Co₅MnSb (P4/mmm, no. 123) by DFT (PBEsol) → E_f 0.09 eV per atom
Al₂NiV₂B₂ (Cmmm, no. 65) by SevenNet-l3i5 (machine-learned potential) → E_f -0.67 eV per atom
AgCaF₄ (I4/mcm, no. 140) by optB88-vdW → E_f -2.82 eV per atom
Sc₂S₂Se (Immm, no. 71) by SCAN+rVV10 → E_f -2.14 eV per atom
AgLaCaSSe₂ (Cmcm, no. 63) by WC → E_f -1.62 eV per atom
CoRh₄Mo₃ (Cmm2, no. 35) by PET-OMat-S (machine-learned potential) → E_f -0.04 eV per atom
Bi₃Sb₂Se (Immm, no. 71) by optB88-vdW → E_f -0.01 eV per atom
WTaS₂Se₂ (Pm, no. 6) by r2SCAN+D3(BJ) → E_f -0.91 eV per atom
Be3Cd3SeTe5 (P3m1) by DFT-LDA (remark: doubtful: it includes the strain energy of another functional's geometry) → E_f -0.33 eV per atom
HgSnPb₃Se₅ (R3m, no. 160) by HSE06 hybrid DFT → E_f -0.46 eV per atom
PbZn2SnSe4 (Pmmm) by r2SCAN meta-GGA → E_f -0.40 eV per atom
tantalum(IV) sulfide (Pa3̄, no. 205) by HSE06+D3(BJ) (remark: doubtful: it includes the strain energy of another functional's geometry) → E_f -0.77 eV per atom; vs lab value: TaS2 (hexagonal): formation enthalpy = -354 kJ/mol (298 K)
Co₈Nb (I4/mmm, no. 139) by SevenNet-0 (machine-learned potential) → E_f -0.06 eV per atom
ZnAgCuSiSe₂Te₂ (C2, no. 5) by PET-OMat-S (machine-learned potential) → E_f -0.25 eV per atom
InMgAg₂Sr₁₂ (Cmmm, no. 65) by r2SCAN meta-GGA → E_f -0.12 eV per atom
Ni₆Fe₅Ge (C2/m, no. 12) by HSE06 hybrid DFT (remark: doubtful: it includes the strain energy of another functional's geometry) → E_f -0.22 eV per atom